| formula | space group | functional | result |
|---|---|---|---|
| YPt4Ag | F-43m | PBEsol | mean atomic volume 17.4 Å³ per atom |
| MgTi2B6 | P6/mmm | PBEsol | near-Fermi-level density of states (DOS, window half-width ≈ 0.2 eV) 0.202 states/eV per atom; shear modulus (VRH average) 220.3 GPa; Hill-averaged Young's modulus 498.0 GPa; c11 591.3 GPa; c12 74.91 GPa; c13 73.77 GPa |